1. cleavage of the In–Sb bond by H3PO4 in water for the InCl2(H2O)-SbH2 cluster model of InSb, extra explicit waters: 3, etchant: 1 M, path: new group binds to the metal first: ωB97M-V/SMD//B3LYP-D4 (remark: this method missed its lab check; includes the metal's uptake of water; the metal may hold too few waters) free energy of the pre-reaction complex with respect to the isolated reactants at 25 °C 17.9 kJ/mol, free energy of the In–O bond-forming transition state TS1 relative to the isolated reactants at 25 °C 19.4 kJ/mol, Gibbs free energy of the first intermediate (bond intact, new non-water ligand on the metal) relative to the separated reactants at 25 °C -6.6 kJ/mol, Gibbs energy ΔG at 25 °C of transition state 2 (2 hydrogen transfers) referenced to infinitely separated reactants 93.4 kJ/mol, Gibbs free energy of the second intermediate (bond intact, new non-water ligand on the metal) relative to the separated reactants at 25 °C 29.9 kJ/mol, ΔG(separated reactants → In-Sb cleavage TS3) at 25 °C 41.9 kJ/mol
2. aqueous-phase scission of the silicon–oxygen bond in Si(OH)2F-OSiH3 (a molecular model for SiO2) by the HF2⁻ ion, 3 extra explicit H2O, [etchant] = 1 M, associative pathway: ωB97M-V/C-PCM//B3LYP-D4 (remark: this method missed its lab check) free energy of the pre-reaction complex with respect to the isolated reactants at 25 °C 6.2 kJ/mol, free energy of the Si–F bond-forming transition state TS1 relative to the isolated reactants at 25 °C 32.6 kJ/mol, ΔG of the adduct intermediate with respect to the separate reactants at 25 °C 6.4 kJ/mol, ΔG_TS2 (Si-O breaking + H transfer, T = 25 °C, relative to the free reactants) 38.3 kJ/mol, Gibbs free energy of the product complex relative to the separated reactants at 25 °C 10.1 kJ/mol